gaseous ScCl2(OMe)⁻, doublet, anion of: dichloro(methoxo)scandium | ωB97X-D3(BJ) | Hirshfeld atomic charge of Sc 0.22 e | Hirshfeld charge on each Cl atom -0.42 e | Hirshfeld charge on the methoxy ligand -0.39 e | spin population (Hirshfeld) of the scandium atom 0.94 | Hirshfeld spin population per Cl atom 0.02 | integrated spin density on the MeO moiety (Hirshfeld partitioning) 0.03
gaseous ScCl2(OEt)⁺, doublet, cation of: dichloro(ethoxo)scandium | ωB97X-D3(BJ) | Hirshfeld atomic charge of Sc 0.87 e | Hirshfeld charge on each Cl atom -0.14 e | stockholder (Hirshfeld) charge on the EtO ligand 0.40 e | spin population (Hirshfeld) of the scandium atom 0.01 | Hirshfeld spin population per Cl atom 0.02 | spin population on the ethoxido ligand from Hirshfeld analysis 0.96
gaseous ScS⁻, singlet, anion of: scandium monosulfide | ωB97X-D3(BJ) | Hirshfeld atomic charge of Sc -0.32 e | Hirshfeld atomic charge of S -0.68 e
gaseous ScMe2⁻, singlet, anion of: dimethylscandium | ωB97X-D3(BJ) | Hirshfeld atomic charge of Sc -0.17 e | Hirshfeld charge per methyl ligand -0.42 e